We ran DFT-r2SCAN on Ge5SiSn2 (P3m1) (+1.5% strain applied along the [0001] axis) and found that its average lateral strain is -0.212 %.

When C2Ge3La2SiW4 (I4mm) (+0.8% strain applied along the [110] axis) is calculated with DFT-r2SCAN, the average lateral strain is -0.150 %.

We ran DFT-HSE06 on BaSiF6 (R-3m) (+2% uniaxial strain along [0001]) and found that its average lateral strain is -0.447 %.

When CoMn3Ni4 (P4/mmm) (+1.6% uniaxial strain along [110]) is calculated with DFT-PBEsol (remark: not the ground state), the average lateral strain is -0.548 %.

We ran r2SCAN+D3(BJ) on 1T-HfS2 (P-3m1) (+3.6% uniaxial strain along [1-100]) and found that its average lateral strain is -0.637 %.

We ran DFT-r2SCAN on C4Nb2SiTi (P3m1) (+1.6% strain applied along the [11-20] axis) and found that its average lateral strain is -0.618 %.

When Hf2TiSe3Te3 (P3m1) (+4.5% uniaxial strain along [11-20]) is calculated with r2SCAN+D3(BJ), the average lateral strain is -0.901 %.

When wurtzite GaN (P63mc) (+1.2% uniaxial strain along [11-20]) is calculated with DFT-r2SCAN, the average lateral strain is -0.297 %.